threefold-coordinated Si atom bonded to two Ge and one Si close to the interface between a HfO2/SiO2 bilayer and Si0.75Ge0.25(001) epitaxially strained to Si, 0.6 Å into the Si0.75Ge0.25 from interface 4, the lower (001) face of Si0.75Ge0.25 against SiO2, total charge 0, reaction: Si• + HF → Si-F + H
functional: HISS
remark: one path at one site in one model; not checked against measurements
reaction energy referenced to isolated reactants, with the products fully separated: 0.46 eV

HfSi2 (hafnium disilicide) in Cmcm, no. 63, decohesion between adjacent (100) planes, C49 structure, axes c < a < b, a cut that shares one atomic plane's atoms between the two sides, with 1 Hf and 1 Si per cell outermost on one side and 1 Hf and 3 Si per cell on the other
functional: r2SCAN
remark: r2SCAN probably overstates the clean faces' magnetism; this cut was chosen for its relaxed work, and a flat one may break fewer bonds
decohesion stress at 0.15 Å opening without atomic relaxation: 13.8 GPa
decohesion stress at 0.3 Å opening without atomic relaxation: 22.0 GPa
decohesion stress at 0.45 Å opening without atomic relaxation: 26.0 GPa
decohesion stress at 0.6 Å opening without atomic relaxation: 26.9 GPa
decohesion stress at 0.8 Å opening without atomic relaxation: 25.3 GPa
decohesion stress at 1.05 Å opening without atomic relaxation: 21.7 GPa

amorphous mixed oxide of indium, gallium and zinc in the atomic proportions 3:1:2, O atom (of a hydroxyl; neighbours Zn at 1.89 Å (which has 4 O), Zn at 1.97 Å (5 O); H at 0.968 Å; 0.97 Å from the defect) at interstitial H (charge -1; as a hydroxyl; nearest metals Zn at 2.4 Å, Zn at 2.5 Å, Ga at 2.9 Å, Ga at 3.2 Å and In at 3.3 Å)
functional: LAK ΔSCF on r2SCAN geometries
remark: a learned potential made the glass; it may ionize in a larger cell; metals trap two of the electrons, and in HSE06 such forms are almost never as stable as charge +1; includes a lasting rearrangement of the glass; without the cell's charged background, about 0.2 eV higher per unit of positive charge
O 1s core-level shift (CLS) from the mean O binding energy in the pristine film: 1.32 eV

CH2 adsorbed on Si-terminated tetragonal WSi2(112) precovered with 4.8 CH3 per nm², 1.24 nm² cell
functional: rev-vdW-DF2
minimum adsorbate–surface C–Si distance: 1.88 Å
minimum adsorbate–surface C–W distance: 2.45 Å
minimum adsorbate–surface H–W distance: 1.97 Å
maximum C–H bond distance in the adsorbate: 1.20 Å

Si(111) fully capped with H on top Si sites, 5.2 nm⁻² of which have been exchanged for F, one impact of a neutral 25 eV Ar atom, incident along the normal, aimed at a point 0.1 Å from the highest Si atom, on a line that passes 0.10 Å from H 1.5 Å above the top and 0.10 Å from Si at the top, slab at 0 K, at the moment of the greatest force on the projectile
functional: r2SCAN+rVV10 on r2SCAN geometries
remark: not checked against measurements; one trajectory, not a mean
P.E. w.r.t. the resting slab and a non-interacting projectile: 7.32 eV

In–P bond oxidation in In(OH)2(H2O)-PH2 (InP model cluster) by aqueous HO2⁻, 3 further explicit waters, etchant at 1 mol/L, multistep oxidation
functional: ωB97M-V/SMD//B3LYP-D4
remark: this method missed its lab check; includes the metal's uptake of water; the metal may hold too few waters
Gibbs free energy change from the isolated reactants to the third transition state (coupled In-P cleavage and H transfer) at 25 °C: -314.3 kJ/mol

bare GaN(10-10) surface, recoil ejection of N from the surface, kick along the outward normal to the N atom, which has 4 N-Ga bonds to the surface and lies 0.91 Å below the highest atom, 0.99 nm² cell at 0 K, one trajectory after a recoil of 9.16 eV
functional: r2SCAN molecular dynamics
out-of-plane kinetic energy of the nitrogen atom at 55.15 fs: 0.68 eV
out-of-plane kinetic energy of the nitrogen atom at 74.76 fs: 0.42 eV
out-of-plane kinetic energy of the nitrogen atom at 97.22 fs: 0.28 eV

NH2O⁻ attack on a GeH(SiH3)(OH)-SiH3 cluster representing SiGe with Ge–Si bond rupture in aqueous medium, 3 further explicit waters, etchant at 1 mol/L, direct path with no adduct
functional: ωB97M-V/C-PCM//B3LYP-D4
remark: this method missed its lab check; no saddle was found, so a constrained structure stands in for it
free energy of activation for step 1 (Ge-Si bond rupture with Ge-O bond formation) relative to the separate reactants at 25 °C: 74.8 kJ/mol

gas-phase reaction WOCl4(PH3) → WOCl4 + PH3
functional: a collision-limit estimate on ωB97M-V//PBE0-D3(BJ)
remark: not checked against measurements; at the collision or kT/h limit
log10 of the upper limit to the high-pressure-limit rate constant (s⁻¹) at 300 °C: 13.1

gaseous CoCp(CO)(py), name: carbonyl(cyclopentadienyl)(pyridine)cobalt
functional: binary-encounter-Bethe (BEB) theory on G0W0 levels//ωB97X-D3(BJ)
remark: not checked against measurements; a ground state's spin is unsure
maximum of the total ionization cross section σ_ion(E) for electron collisions: 33.3 Å²
electron ionization (EI) cross-section peak energy: 80 eV

diffusion of the pair of substitutional Ge and a vacancy on Al sites along the Σ5 (310)[001] symmetric tilt grain boundary in CsCl-type IrAl
functional: r2SCAN
remark: not checked against measurements
E_segr vs the same defect in bulk IrAl (<0 = bound): -0.56 eV

gas-phase reaction La(Me-amd)3 → La(Me-amd)2 + Me-amd, Me-amd: N,N'-dimethylacetamidinato
functional: a collision-limit estimate on PBE0-D3(BJ)
remark: not checked against measurements
log10 of the upper limit to the high-pressure-limit rate constant (s⁻¹) at 200 °C: -27.9
log10 of the upper limit to the high-pressure-limit rate constant (s⁻¹) at 300 °C: -19.5
log10 of the upper limit to the high-pressure-limit rate constant (s⁻¹) at 400 °C: -13.7

Al2O3 on Si(001), O atom (bonded to 1 Si at 1.80 Å and 2 Al at 1.84 to 1.95 Å; 1.8 Å from the defect's centre; 1.6 Å into the amorphous Al2O3 from the interface) at a Si dangling bond (backed by two Si and one O) (charge +1; 0.1 Å into the Si from the interface) in a stack
functional: PBEsol ΔSCF on HSE06 geometries
remark: atoms' shifts narrowly missed their lab check; one small model of the interface
EB(O 1s, with defect) − EB(O 1s, same atom without defect): 2.03 eV
initial-state part of the defect-induced O 1s BE shift (same atom, with vs. without the defect): 2.70 eV
final-state relaxation contribution to the O 1s BE shift vs. the same atom with no defect: -0.67 eV

transition state for diffusion of F into the Al-terminated θ-CuAl2(001) surface, 1.4 F atoms/nm², between its most stable site up to 2.15 Å deep and that 2.15 to 5 Å deep
functional: rev-vdW-DF2
vertical position of F above the clean surface's outermost atoms: -3.03 Å
closest fluorine–aluminum contact distance: 1.91 Å
AIM atomic charge q_F: -1.08 e

fluorite calcium difluoride, Re_Ca defect, with the pure elements as reservoirs
functional: r2SCAN with HSE06 band edges
remark: not checked against measurements
formation energy (EF = Eg/2): 9.55 eV
stable charge state q at midgap EF: 1 e

α-cristobalite SiO2(101) with a single-silanol density of 4.9 nm⁻², band of the Hf-O stretch of O bonded to C and Hf (the lower in wavenumber of 2 such; one mode per cell) at the reacting site after the step O-H* + Hf(OEt)4 → O-Hf(OEt)3* + EtOH, 1.6 nm² cell
functional: r2SCAN+rVV10
remark: not checked against measurements; the product may have lower forms
infrared intensity per cell for polarization perpendicular to the surface: 12 km/mol